Calculated properties

r2SCAN meta-GGA run on Mg3Cd3Se5Te (P3m1), As incorporated on the Se sublattice (site 5 of 5), 1 in 20 finished: a-axis lattice constant = 4.340 Å, unit-cell parameter c = 21.06 Å, average of the 4 shortest interatomic distances from the doping site = 2.602 Å, relative change in mean atomic volume = 0.159 %